DFT results

LDA on r2SCAN+rVV10 geometries predicts that wurtzite AlN with Sc replacing Al at the 180° domain wall on (21-30) (an IDB* with a kink every 2½ cells, whose step moves those kinks, charge 0, one defect per 82 Å² of wall) (remark: not checked against measurements) has a barrier for the wall to step through the defect (easier direction) of 0.798 eV, a barrier for the wall to step through the defect (harder direction) of 0.808 eV, a highest overall climb for the wall to pass the defect (easier direction) of 1.068 eV, a highest overall climb for the wall to pass the defect (harder direction) of 1.130 eV and a barrier for the same area of wall without the defect of 0.976 eV.

r2SCAN+rVV10 predicts that wurtzite AlN with Si replacing Al at the 180° domain wall on (21-30) (an IDB* with a kink every 2½ cells, whose step moves those kinks, at +2% biaxial strain across the polar axis, charge +1, one defect per 82 Å² of wall) (remark: not checked against measurements; uncorrected for its images' field, which can attract the wall) has a barrier for the wall to step through the defect (easier direction) of 1.414 eV, a barrier for the wall to step through the defect (harder direction) of 1.415 eV, a highest overall climb for the wall to pass the defect (easier direction) of 1.440 eV and a highest overall climb for the wall to pass the defect (harder direction) of 1.499 eV.

HSE06 on r2SCAN+rVV10 geometries predicts that tetragonal PbTiO₃ with Mg replacing Ti at the 180° domain wall on (100) (with a and b clamped to SrTiO3, charge -2, defect at (0.5, 0.5, 0.5) of the non-polar parent's cell, one defect per 65 Å² of wall, wall moving held flat) (remark: not checked against measurements; uncorrected for its images' field, which can attract the wall; may not be converged with the cell's length) has a barrier for the wall to step through the defect (easier direction) of 0.221 eV, a barrier for the wall to step through the defect (harder direction) of 0.221 eV, a highest overall climb for the wall to pass the defect (easier direction) of 0.611 eV and a highest overall climb for the wall to pass the defect (harder direction) of 0.612 eV.

LDA on r2SCAN+rVV10 geometries gives wurtzite AlN with Y replacing Al at the 180° domain wall on (21-30) (an IDB* with a kink every 2½ cells, whose step moves those kinks, charge 0, one defect per 82 Å² of wall) (remark: not checked against measurements) a barrier for the wall to step through the defect (easier direction) of 0.748 eV, a barrier for the wall to step through the defect (harder direction) of 0.779 eV, a highest overall climb for the wall to pass the defect (easier direction) of 1.128 eV, a highest overall climb for the wall to pass the defect (harder direction) of 1.161 eV and a barrier for the same area of wall without the defect of 0.976 eV.

PBEsol on r2SCAN+rVV10 geometries predicts that wurtzite AlN with Mg replacing Al at the 180° domain wall on (10-10) (the zigzag inversion boundary IDB*, at +2% biaxial strain across the polar axis, charge -1, one defect per 93 Å² of wall, wall moving held flat) (remark: not checked against measurements; uncorrected for its images' field, which can attract the wall) has a barrier for the wall to step through the defect (easier direction) of 2.176 eV, a barrier for the wall to step through the defect (harder direction) of 2.379 eV, a highest overall climb for the wall to pass the defect (easier direction) of 2.415 eV and a highest overall climb for the wall to pass the defect (harder direction) of 2.440 eV.

PBEsol on r2SCAN+rVV10 geometries predicts that wurtzite AlN with O replacing N at the 180° domain wall on (10-10) (the zigzag inversion boundary IDB*, charge +1, one defect per 185 Å² of wall, wall moving held flat) (remark: not checked against measurements; uncorrected for its images' field, which can attract the wall) has a barrier for the wall to step through the defect (easier direction) of 5.143 eV, a barrier for the wall to step through the defect (harder direction) of 5.342 eV, a highest overall climb for the wall to pass the defect (easier direction) of 5.725 eV and a highest overall climb for the wall to pass the defect (harder direction) of 5.725 eV.

r2SCAN+rVV10 gives Sn in place of Nb at the 180° domain wall on (11-20) in R3c LiNbO3 (the Y wall, charge -1, defect at (0.5, 0.5, 0.5) of the non-polar parent's rhombohedral cell, one defect per 82 Å² of wall) (remark: not checked against measurements; uncorrected for its images' field, which can attract the wall) a barrier for the wall to step through the defect (easier direction) of 0.139 eV, a barrier for the wall to step through the defect (harder direction) of 0.140 eV, a highest overall climb for the wall to pass the defect (easier direction) of 0.377 eV and a highest overall climb for the wall to pass the defect (harder direction) of 0.378 eV.

HSE06 on r2SCAN+rVV10 geometries predicts that La substituting for Zr at the 180° domain wall on (010) in ferroelectric orthorhombic (Pca2_1) ZrO₂ (with the tetragonal pattern reversed and the polar layers in register, which is locally Pbca, charge -1, defect at (0, 0, 0) of the non-polar parent's cell, one defect per 54 Å² of wall, wall moving with oxygen crossing the cation plane) (remark: not checked against measurements; uncorrected for its images' field, which can attract the wall) has a barrier for the wall to step through the defect (easier direction) of 0.801 eV, a barrier for the wall to step through the defect (harder direction) of 0.862 eV, a highest overall climb for the wall to pass the defect (easier direction) of 0.853 eV and a highest overall climb for the wall to pass the defect (harder direction) of 0.926 eV.

LDA on r2SCAN+rVV10 geometries predicts that tetragonal PbTiO₃ with Ba replacing Pb at the 180° domain wall on (100) (with a and b clamped to SrTiO3, charge 0, defect at (0, 0, 0) of the non-polar parent's cell, one defect per 65 Å² of wall, wall moving held flat) (remark: not checked against measurements; may not be converged with the cell's length) has a barrier for the wall to step through the defect (easier direction) of 0.280 eV, a barrier for the wall to step through the defect (harder direction) of 0.409 eV, a highest overall climb for the wall to pass the defect (easier direction) of 0.517 eV, a highest overall climb for the wall to pass the defect (harder direction) of 0.520 eV and a barrier for the same area of wall without the defect of 0.360 eV.

HSE06 on r2SCAN+rVV10 geometries predicts that an O vacancy at the 180° domain wall on (010) in polar orthorhombic (Pca2₁) HfO₂ (with the tetragonal pattern reversed and the polar layers in register, which is locally Pbca, charge 0, defect at (0.25, 0.75, 0.25) of the non-polar parent's cell, 3-fold O site, one defect per 53 Å² of wall, wall moving with oxygen staying in its cation tetrahedron) (remark: not checked against measurements) has a barrier for the wall to step through the defect (easier direction) of 1.720 eV, a barrier for the wall to step through the defect (harder direction) of 1.772 eV, a highest overall climb for the wall to pass the defect (easier direction) of 1.945 eV, a highest overall climb for the wall to pass the defect (harder direction) of 1.945 eV and a barrier for the same area of wall without the defect of 1.934 eV.

r2SCAN+rVV10 predicts that wurtzite AlN with B replacing Al at the 180° domain wall on (21-30) (an IDB* with a kink every 2½ cells, whose step moves those kinks, charge 0, one defect per 123 Å² of wall) (remark: not checked against measurements) has a barrier for the wall to step through the defect (easier direction) of 1.250 eV, a barrier for the wall to step through the defect (harder direction) of 1.250 eV, a highest overall climb for the wall to pass the defect (easier direction) of 1.736 eV, a highest overall climb for the wall to pass the defect (harder direction) of 1.736 eV and a barrier for the same area of wall without the defect of 1.518 eV.

HSE06 on r2SCAN+rVV10 geometries predicts that tetragonal PbTiO₃ with N replacing O at the 180° domain wall on (100) (with a and b clamped to SrTiO3, charge -1, defect at (0.5, 0, 0.5) of the non-polar parent's cell, one defect per 65 Å² of wall, wall moving held flat) (remark: not checked against measurements; uncorrected for its images' field, which can attract the wall; may not be converged with the cell's length) has a barrier for the wall to step through the defect (easier direction) of 0.394 eV, a barrier for the wall to step through the defect (harder direction) of 0.395 eV, a highest overall climb for the wall to pass the defect (easier direction) of 0.453 eV and a highest overall climb for the wall to pass the defect (harder direction) of 0.455 eV.

r2SCAN+rVV10 predicts that Y in place of Hf at the 180° domain wall on (010) in polar orthorhombic (Pca21) HfO2 (with the tetragonal pattern reversed and the polar layers in register, which is locally Pbca, charge -1, defect at (0, 0, 0) of the non-polar parent's cell, one defect per 53 Å² of wall, wall moving with oxygen staying in its cation tetrahedron) (remark: not checked against measurements; uncorrected for its images' field, which can attract the wall) has a barrier for the wall to step through the defect (easier direction) of 1.978 eV, a barrier for the wall to step through the defect (harder direction) of 2.021 eV, a highest overall climb for the wall to pass the defect (easier direction) of 2.317 eV and a highest overall climb for the wall to pass the defect (harder direction) of 2.355 eV.

r2SCAN on r2SCAN+rVV10 geometries predicts that the Fe_Ti–V_O defect complex at the 180° (100) domain wall in tetragonal PbTiO₃ (with a and b clamped to SrTiO3, charge +1, defect at (0.5, 0.5, 0.5) and (0, 0.5, 0.5) of the non-polar parent's cell, one defect per 65 Å² of wall, wall moving held flat) (remark: not checked against measurements; uncorrected for its images' field, which can attract the wall) has a barrier for the wall to step through the defect (easier direction) of 0.094 eV, a barrier for the wall to step through the defect (harder direction) of 0.354 eV, a highest overall climb for the wall to pass the defect (easier direction) of 0.675 eV and a highest overall climb for the wall to pass the defect (harder direction) of 0.676 eV.

r2SCAN+rVV10 predicts that Al substituting for Hf at the 180° domain wall on (100) in ferroelectric orthorhombic (Pca2_1) Hf₀.₅Zr₀.₅O₂ (with the tetragonal pattern kept and the polar layers in register, cations ordered in planes that alternate along c, charge -1, defect at (0, 0, 0) of the non-polar parent's cell, one defect per 51 Å² of wall, wall moving with oxygen staying in its cation tetrahedron) (remark: not checked against measurements; the fixed cell favours places midway through a step; depends on the cell's width; uncorrected for its images' field, which can attract the wall) has a barrier for the wall to step through the defect (easier direction) of 0.097 eV, a barrier for the wall to step through the defect (harder direction) of 0.097 eV, a highest overall climb for the wall to pass the defect (easier direction) of 0.295 eV and a highest overall climb for the wall to pass the defect (harder direction) of 0.328 eV.

LDA on r2SCAN+rVV10 geometries gives N in place of O at the 180° domain wall on (100) in polar orthorhombic (Pca21) HfO2 (with the tetragonal pattern reversed and the polar layers in register, charge -1, defect at (0.25, 0.75, 0.25) of the non-polar parent's cell, 3-fold O site, one defect per 51 Å² of wall, wall moving with oxygen crossing the cation plane) (remark: not checked against measurements; uncorrected for its images' field, which can attract the wall) a barrier for the wall to step through the defect (easier direction) of 0.070 eV, a barrier for the wall to step through the defect (harder direction) of 0.262 eV, a highest overall climb for the wall to pass the defect (easier direction) of 0.203 eV and a highest overall climb for the wall to pass the defect (harder direction) of 0.262 eV.